Computed values

Cs2ZnSnTe4 (space group I-42m), Pb substituting for Sn, 1 in 4 by HSE06 (remark: doubtful: it includes the strain energy of another functional's geometry) → substitutional energy 0.65 eV
CeCo2Ge2 (space group I4/mmm), (100)-oriented surface, t_film = 4.0 Å by PBEsol → maximum site-projected spin moment 0.000 μB
MgPd3O6 (space group Cmmm), Ir substituting for Pd (6-fold site), 1 in 12 by r2SCAN → a-axis length 7.090 Å, length of lattice vector b 9.887 Å, lattice constant c 3.137 Å, mean dopant-site bond length (CN = 6) 1.987 Å, change in average atomic volume 0.333 %
Zr12AlGaO2 (space group R-3) by PBEsol → E_f -0.82 eV per atom
Zr3Pd2In (space group P4/mmm), (110)-oriented surface, t_film = 4.4 Å by PBEsol → surface energy 1.55 J m-2
VMoAs4 (space group Cm), P_{As} defect (next to 3 As, 2 Mo and 1 V), 1-in-24 replacement by LDA (remark: doubtful: it includes the strain energy of another functional's geometry) → substitutional energy -0.39 eV
InAl5 (space group P4/mmm), (110) surface, 10.4 Å film by HSE06 (remark: doubtful: it includes the strain energy of another functional's geometry) → surface energy 0.66 J m-2
Y8ON5 (space group Cmmm) by MACE-MPA-0 (machine-learned potential) → volume 16.9 A^3/atom